Computed values

Cs4CdPb3Br12 (Im-3m) was studied in DFT (PBEsol), where its energy of formation equals -1.39 eV/atom.
Within DFT (r2SCAN), Sr3P4 (Fdd2) is found to have an energy of formation of -1.14 eV/atom.
B2NAs (P-6m2) was studied in r2SCAN+rVV10, where its energy of formation equals 0.62 eV/atom.
V3Ga2N (P4132) was studied in PET-OMat-S (machine-learned potential), where its energy of formation equals -0.62 eV/atom.
Co2NiCu (Cm) was studied in BLYP (remark: doubtful: it includes the strain energy of another functional's geometry), where its energy of formation equals 0.13 eV/atom.
Sn2CGe (Pmm2) was studied in PET-OMAD-S (machine-learned potential), where its energy of formation equals 0.58 eV/atom.
Within DFT (PBE), BC2O (P2221) is found to have an energy of formation of 0.03 eV/atom.
NbSiC2 (P-4m2) was studied in DFT (PBE), where its energy of formation equals 0.21 eV/atom.
TaSi7C8 (P3m1) was studied in DFT (PBE), where its energy of formation equals -0.17 eV/atom.
A 2D sheet of Mo3SnS8 was studied in PBE+D3(BJ), where its energy of formation equals -0.55 eV/atom.
Within PW91, Sc2InN3 (P-3m1) is found to have an energy of formation of -1.41 eV/atom.
Within SCAN, NbMoSe3Te (P3m1) (remark: doubtful: it includes the strain energy of another functional's geometry) is found to have an energy of formation of -0.63 eV/atom.